Task: estimate the RPBE//r2SCAN+rVV10 result for a neutral Se atom on As's site in clean GaAs(110) (1.35 nm² cell) (remark: r2SCAN+rVV10 missed its lab check; may include the trapping of the dopant's carrier).
Answer: ΔE_seg(L6→L1, the top layer), negative for favourable segregation -0.79 eV, segregation energy, 6th atomic layer → 2nd atomic layer (negative = favourable) -0.39 eV, 6th-to-3rd-layer segregation energy, negative when segregation is favoured -0.25 eV and fourth-layer segregation energy, referenced to the sixth layer, negative if favourable -0.19 eV

Task: estimate the rev-vdW-DF2//r2SCAN+rVV10 result for a neutral Te atom on Sb's site in bare InSb(110) (surface supercell of 1.80 nm²) (remark: r2SCAN+rVV10 missed its lab check; may include the trapping of the dopant's carrier).
Answer: ΔE_seg(L6→L1, the top layer), negative for favourable segregation -0.38 eV, segregation energy, 6th atomic layer → 2nd atomic layer (negative = favourable) -0.07 eV, 6th-to-3rd-layer segregation energy, negative when segregation is favoured 0.05 eV and fourth-layer segregation energy, referenced to the sixth layer, negative if favourable 0.01 eV

Task: estimate the rev-vdW-DF2//r2SCAN+rVV10 result for a neutral Sn atom on Ga's site in bare GaAs(110) (surface supercell of 1.35 nm²) (remark: r2SCAN+rVV10 missed its lab check).
Answer: ΔE_seg(L6→L1, the top layer), negative for favourable segregation -0.99 eV, segregation energy, 6th atomic layer → 2nd atomic layer (negative = favourable) -0.36 eV, 6th-to-3rd-layer segregation energy, negative when segregation is favoured -0.21 eV and fourth-layer segregation energy, referenced to the sixth layer, negative if favourable -0.12 eV

Q: What does r2SCAN+rVV10 give for a neutral Zn atom on Ga's site in bare GaAs(110) with an in-plane strain of +3.0% (surface supercell of 1.44 nm²) (remark: this method missed its lab check)?
A: The ΔE_seg(L6→L1, the top layer), negative for favourable segregation is -0.23 eV, the segregation energy, 6th atomic layer → 2nd atomic layer (negative = favourable) is 0.00 eV, the 6th-to-3rd-layer segregation energy, negative when segregation is favoured is -0.07 eV and the fourth-layer segregation energy, referenced to the sixth layer, negative if favourable is -0.03 eV.

Task: estimate the RPBE//r2SCAN+rVV10 result for a neutral B atom on Ga's site in bare GaP(110) (surface supercell of 1.25 nm²) (remark: r2SCAN+rVV10 missed its lab check).
Answer: ΔE_seg(L6→L1, the top layer), negative for favourable segregation -0.06 eV, segregation energy, 6th atomic layer → 2nd atomic layer (negative = favourable) -0.09 eV, 6th-to-3rd-layer segregation energy, negative when segregation is favoured -0.08 eV and fourth-layer segregation energy, referenced to the sixth layer, negative if favourable -0.02 eV

Q: What does rev-vdW-DF2//r2SCAN+rVV10 give for a neutral Bi atom on Sb's site in bare GaSb(110) (surface supercell of 1.58 nm²) (remark: r2SCAN+rVV10 missed its lab check)?
A: The ΔE_seg(L6→L1, the top layer), negative for favourable segregation is -0.29 eV, the segregation energy, 6th atomic layer → 2nd atomic layer (negative = favourable) is -0.04 eV, the 6th-to-3rd-layer segregation energy, negative when segregation is favoured is -0.04 eV and the fourth-layer segregation energy, referenced to the sixth layer, negative if favourable is -0.01 eV.

Q: What does r2SCAN+rVV10 give for a neutral As atom on Sb's site in clean GaSb(110) (1.58 nm² cell) (remark: this method missed its lab check)?
A: The ΔE_seg(L6→L1, the top layer), negative for favourable segregation is 0.07 eV, the segregation energy, 6th atomic layer → 2nd atomic layer (negative = favourable) is -0.05 eV, the 6th-to-3rd-layer segregation energy, negative when segregation is favoured is 0.04 eV and the fourth-layer segregation energy, referenced to the sixth layer, negative if favourable is 0.00 eV.

Task: estimate the RPBE//r2SCAN+rVV10 result for a neutral S atom on P's site in bare InP(110) (surface supercell of 1.47 nm²) (remark: r2SCAN+rVV10 missed its lab check; may include the trapping of the dopant's carrier).
Answer: ΔE_seg(L6→L1, the top layer), negative for favourable segregation -0.78 eV, segregation energy, 6th atomic layer → 2nd atomic layer (negative = favourable) -0.39 eV, 6th-to-3rd-layer segregation energy, negative when segregation is favoured -0.20 eV and fourth-layer segregation energy, referenced to the sixth layer, negative if favourable -0.15 eV